Simulation summary

A neutral Ge vacancy (6-fold site) in TiReGe (space group P31m) (27-atom cell) was studied in AM05, where its electronic DOS in a window of about ±0.4 eV centered on the Fermi energy equals 0.599 states/eV per atom. CrMnSb2 (space group Pnnm, orthorhombic) was studied in r2SCAN meta-GGA, where its electronic DOS in a window of about ±0.4 eV centered on the Fermi energy equals 0.359 states/eV per atom, its electron spin polarization in an energy window around EF equals 38.78 % and its largest local spin magnetic moment μ_spin equals 3.898 Bohr magnetons.